When Co randomly substituted for Si in Co2Si (space group Pnma) (12.0 per 100 lattice sites, i.e. 36% of the Si sublattice, ferromagnetic initialization) is calculated with GGA-PBEsol, the minimum Si–Si nearest-neighbor distance is 2.88 angstrom, the shortest Si–Co distance is 2.26 angstrom and the minimum Co–Co nearest-neighbor distance is 2.29 angstrom.

We ran HSE06 on r2SCAN geometries on a Ga atom (bonded to 4 O; 3.82 Å from the defect) at an O vacancy (charge 0; the missing O was bonded to 1 In, 1 Ga and 1 Zn; nearest metals Ga at 1.6 Å, In at 1.6 Å, Zn at 2.0 Å, In at 3.3 Å and Zn at 3.4 Å) in a-In–Ga–Zn–O with cation ratio In:Ga:Zn = 2:1:2 (remark: such values missed their lab check; a learned potential made the glass) and found that its NQCC C_Q for Ga-71 is 28.9 MHz.

When a Ga atom (bonded to 4 O; 3.30 Å from the defect) at an O vacancy (charge 0; the missing O was bonded to 1 In and 2 Ga; nearest metals Ga at 1.6 Å, Ga at 2.1 Å, In at 2.2 Å, Ga at 3.0 Å and Ga at 3.3 Å) in amorphous indium gallium oxide with an atomic In:Ga ratio of 1:5 is calculated with r2SCAN meta-GGA (remark: not checked against measurements; a learned potential made the glass; with the core hole its sign may differ), the ΔEB(Ga 1s, initial state) with respect to the pristine-film Ga average is 0.24 eV and the Ga 1s BE shift (initial state only, same atom, defective minus pristine) is 0.02 eV.

We ran r2SCAN+rVV10 on the reaction SiH3CH3(g) → SiH3* + CH3* (dissociative adsorption; SiH3 goes to the Sn atom and CH3 to the Ge atom) at neighbouring atoms of two dimers in one row (bare Ge and bare Sn) on Ge(001)-(2×1):H surface, apart from the reacting sites (surface cell area 2.56 nm²) and found that its ZPE contribution to the surface reaction barrier Ea, referenced to the adsorbed reactant is -0.01 eV, its zero-point vibrational energy (ZPVE) correction to the TS energy, relative to the separated reactants is 0.01 eV, its zero-point vibrational contribution to ΔE_ads in the pre-reaction state is 0.02 eV and its ZPE(product) − ZPE(separated reactants) is 0.02 eV.

When the etch step *IrF5 + *F → IrF6(g) (the Ir is an adatom, and takes F from the terrace) on Ir(111) with 8.8 F per nm² on its terrace (1.02 nm² cell) is calculated with RPBE//r2SCAN+rVV10 (remark: not checked against measurements; a lower path may exist; the open-shell product is less sure; the path was followed in a higher electronic state), the overall activation barrier including product desorption (maximum energy increase from any state to a subsequent one) is 1.09 eV.

When a nearest-neighbor Hf_{Al}–Y_{Al} pair in AlN (net charge +1 e) is calculated with r2SCAN meta-GGA (remark: such values missed their lab check, which had only other elements), the initial-state ΔBE(Al 2p) vs. defect-free crystal (single atom at r = 2.8 Å from defect center) is 0.37 eV, the initial-state ΔBE(Al 2p) vs. defect-free crystal (single atom at r = 3.8 Å from defect center) is 0.79 eV, the initial-state chemical shift of the Al 2p binding energy with respect to the defect-free host, averaged over 2 atoms located 4.1 Å from the center of the defect is 0.43 eV, the initial-state chemical shift of the Al 2p binding energy with respect to the defect-free host, averaged over 2 atoms located 4.4 Å from the center of the defect is 0.56 eV and the initial-state ΔBE(Al 2p) vs. defect-free crystal (single atom at r = 6.1 Å from defect center) is 0.70 eV.

We ran HSE06 hybrid DFT on the point defect Ca_{Sn} in rutile SnO2 (charge -1, spin 1/2, about Cs symmetry, nucleus: Sn with 6 O at 2.06 to 2.08 Å, 3.58 Å from the atom with the most spin) (remark: the isotropic part lacks core polarization) and found that its smallest-magnitude principal value of the ¹¹⁹Sn hyperfine tensor is 11.0 MHz, its ¹¹⁹Sn HFC tensor principal value (second largest in magnitude) is 12.2 MHz and its largest-magnitude principal value of the ¹¹⁹Sn hyperfine tensor is 12.6 MHz.

We ran optB88-vdW//rev-vdW-DF2 on *NiCl2 + *Zn → *NiCl + *ZnCl on Ni(111) (remark: the same calculation in rev-vdW-DF2 missed its lab check; close to its periodic image, so may depend on the cell's size) and found that its barrier height from the separately adsorbed reactants is 0.47 eV.